{"formula": "Mg/Zr co-substituted wurtzite AlN with cation-site fractions of 8.33% Mg and 8.33% Zr", "case": "(0001) growth plane, 0% biaxial strain, disorder represented by a single quasi-random Al40Mg4Zr4N48 supercell", "xc": "LDA", "remark": "not checked against measurements", "static permittivity perpendicular to c (at fixed strain)": 8.95, "static permittivity along c (at fixed strain)": 11.68}
{"formula": "zinc-blende aluminum monophosphide", "case": "As(Al), electrically neutral, 1x10^20 defects/cc", "xc": "r2SCAN + T-matrix and Boltzmann transport", "remark": "this method missed its lab check", "mean phonon-defect scattering rate (1 THz) [ns⁻¹]": 1.2, "mean phonon-defect scattering rate (1.5 THz) [ns⁻¹]": 8.2, "mean phonon-defect scattering rate (2 THz) [ns⁻¹]": 54, "mean phonon-defect scattering rate (3 THz) [ns⁻¹]": 250, "mean phonon-defect scattering rate (4 THz) [ns⁻¹]": 130, "mean phonon-defect scattering rate (6 THz) [ns⁻¹]": 71}
{"formula": "Pt(111), with a quarter layer of O in fcc hollows (2×2)", "case": "reaction Ru(dmbd)(CO)3 → C9H9O3Ru* + H* (dissociative adsorption; dmbd = 2,3-dimethylbutadiene), 1.07 nm² slab cell", "xc": "r2SCAN+rVV10", "remark": "not checked against measurements; its electronic state is in doubt", "reaction energy (from the separated reactants to the product) [eV]": -0.70, "reaction energy (from the separated reactants to the product, at the best site found) [eV]": -1.65}
{"formula": "Br loss from MoBr2* to give MoBr* and Br* on the Si-terminated (112) facet of tetragonal-phase MoSi2 already carrying 12.1 O adatoms per nm²", "case": "simulation cell of 1.24 nm² in the surface plane", "xc": "optB88-vdW//rev-vdW-DF2", "remark": "the same calculation in rev-vdW-DF2 missed its lab check on clean surfaces' barriers; the surface itself rearranges; a bond is so stretched that an adsorbate may be little more than its pieces; the layer has a lower arrangement that the search missed; the saddle has no imaginary mode on a rigid slab; may include a further rebuilding of the surface", "activation barrier from the adsorbed reactant [eV]": 0.80}